| crystal | case | theory | remark | Fermi level above the 4H-SiC VBM at which charge states +1 and 0 have equal formation energy [eV] |
|---|---|---|---|---|
| interstitial H near the interface of SiO2 on the polar faces of 4H-SiC (model 3) | 5.0 Å into the 4H-SiC from interface 1, the Si face, (0001), of 4H-SiC against SiO2, bonded to 1 C + 1 Si at charge +1, bonded to 4 Si at charge -1 | HISS | one site in one model; a metastable level in HSE06; the same calculation in HSE06 missed its lab check | 2.96 |